Calculated properties

With r2SCAN+U+rVV10, we obtain for ScTi4Cl10 (space group #1) a density of 2.88 g/cm³ and a ΔE vs. competing phases of 29 meV per atom.
With r²SCAN, we obtain for RbCd4As3 (space group R-3m) a density of 5.77 g/cm³, a ΔE vs. competing phases of -12 meV per atom and a cohesive energy Ec of 2.06 eV per atom.
Calculations on CsPtAlO4 (space group #59) with r2SCAN+rVV10 yield a density of 6.58 g/cm³, a ΔE vs. competing phases of -28 meV per atom and a cohesive energy Ec of 5.09 eV per atom.
With r²SCAN, we obtain for Zr5AgIn3 (space group #193) a density of 7.64 g/cm³, a ΔE vs. competing phases of 30 meV per atom, a cohesive energy Ec of 4.59 eV per atom and a DOS at EF of 0.93 per eV per atom.
Calculations on La2Ti2O5Te2 (space group #139) with r²SCAN yield a density of 5.49 g/cm³, a cohesive energy Ec of 6.15 eV per atom and a DOS at EF of 0.156 per eV per atom.
Calculations on K2Ti2Sb2O (space group #139) with r²SCAN yield a density of 4.27 g/cm³, a cohesive energy Ec of 3.95 eV per atom and a DOS at EF of 0.06 per eV per atom.
With r²SCAN, we obtain for Ca2Pd2Zn (space group #71) a density of 5.61 g/cm³, a ΔE vs. competing phases of -26 meV per atom, a cohesive energy Ec of 3.47 eV per atom and a DOS at EF of 0.40 per eV per atom.
Calculations on Ba3(CN2)2Te (space group #164) with r²SCAN yield a density of 4.14 g/cm³, a ΔE vs. competing phases of 49 meV per atom and a cohesive energy Ec of 5.40 eV per atom.
Calculations on KBiSe2 (space group R-3m) with r2SCAN+rVV10 yield a density of 5.62 g/cm³, a ΔE vs. competing phases of -66 meV per atom and a cohesive energy Ec of 3.15 eV per atom.
With r²SCAN, we obtain for Na5Ti3O8 (space group #22) a density of 3.74 g/cm³, a ΔE vs. competing phases of 34 meV per atom and a cohesive energy Ec of 5.27 eV per atom.
With r2SCAN+U, we obtain for Ba2NbMoO6 (space group #225) a density of 6.67 g/cm³ and a ΔE vs. competing phases of -66 meV per atom.
Calculations on Te18Cl2 (space group #5) with r2SCAN+D4 yield a density of 5.36 g/cm³.
Calculations on CsPaF6 (space group #67) with r²SCAN yield a density of 5.02 g/cm³ and a cohesive energy Ec of 5.44 eV per atom.
With r²SCAN, we obtain for LaIrO3 (space group #62) a density of 9.89 g/cm³, a ΔE vs. competing phases of 65 meV per atom and a cohesive energy Ec of 6.15 eV per atom.
With r²SCAN, we obtain for LiIrB (space group Fddd) (no spin) a density of 9.49 g/cm³, a cohesive energy Ec of 5.54 eV per atom and a DOS at EF of 0.09 per eV per atom.
With r²SCAN, we obtain for BaSrLuTaO6 (space group #82) a density of 7.88 g/cm³, a ΔE vs. competing phases of 14 meV per atom and a cohesive energy Ec of 6.79 eV per atom.
With r²SCAN, we obtain for Lu3O4Cl (space group #123) a density of 8.19 g/cm³, a ΔE vs. competing phases of 229 meV per atom and a cohesive energy Ec of 6.66 eV per atom.
Calculations on LuMoF5 (space group P4/m) with r2SCAN+U yield a density of 4.09 g/cm³ and a ΔE vs. competing phases of 193 meV per atom.
With r²SCAN, we obtain for Ni6BP2 (space group I4/mmm) a density of 7.18 g/cm³, a ΔE vs. competing phases of 62 meV per atom, a cohesive energy Ec of 4.95 eV per atom and a DOS at EF of 0.59 per eV per atom.
With PBE, we obtain for NaNiMn2O6 (space group #8) a density of 4.04 g/cm³ and a cohesive energy Ec of 4.71 eV per atom.
Calculations on NaBiV2O6 (space group #107) with PBEsol yield a density of 5.69 g/cm³.
Calculations on Na2SO4 (space group #63) with PBE yield a density of 2.58 g/cm³, a ΔE vs. competing phases of -125 meV per atom and a cohesive energy Ec of 4.32 eV per atom. In experiments on it, the density is 2.697 g/cm³ (III, 298 K). In experiments on Na2SO4 (Fddd), the cohesive energy is 2877.2 kJ/mol (enthalpy of atomisation at 298.15 K).
Calculations on LiCeMgAu (space group #129) with r²SCAN yield a density of 6.55 g/cm³, a ΔE vs. competing phases of 129 meV per atom, a cohesive energy Ec of 3.03 eV per atom and a DOS at EF of 1.06 per eV per atom.
Calculations on Zr3V2Si3C (space group P63/mcm) with r²SCAN yield a density of 5.84 g/cm³.
With PBE, we obtain for MnS2 (space group #58) a density of 4.65 g/cm³, a ΔE vs. competing phases of 37 meV per atom, a cohesive energy Ec of 3.88 eV per atom and a DOS at EF of 0.24 per eV per atom. In the lab, MnS2 (Pa-3) shows a density of 3.46 g/cm³.
With r2SCAN+U, we obtain for KMn2O4 (space group P21/m) a density of 3.75 g/cm³ and a ΔE vs. competing phases of 8 meV per atom.
With r²SCAN, we obtain for KGaSi2O6 (space group #5) a density of 2.82 g/cm³ and a cohesive energy Ec of 5.64 eV per atom.
Calculations on BiXeF7 (space group #11) with r2SCAN+D4 yield a density of 4.29 g/cm³ and a ΔE vs. competing phases of 62 meV per atom.
Calculations on Na2GeTeO6 (space group R3) with r²SCAN yield a density of 4.74 g/cm³, a ΔE vs. competing phases of -46 meV per atom and a cohesive energy Ec of 4.22 eV per atom.
Calculations on WO2Cl2 (space group #26) with r2SCAN+D4 yield a density of 4.01 g/cm³. Experiment gives WO2Cl2 (orthorhombic) a density of 4.67 g/cm³ (298 K).
Calculations on Zr5Al3 (space group #139) with r²SCAN yield a density of 5.55 g/cm³, a ΔE vs. competing phases of 55 meV per atom, a cohesive energy Ec of 5.30 eV per atom and a DOS at EF of 0.78 per eV per atom. Experiment gives Zr5Al3 (phase not stated) a density of 5.392 g/cm³ (X-ray density).
Calculations on Mn2O3 (space group Cc) with r2SCAN+U yield a density of 5.06 g/cm³ and a ΔE vs. competing phases of 57 meV per atom. When Mn2O3 (cubic, Ia-3) is measured, the density is 4.81 g/cm³.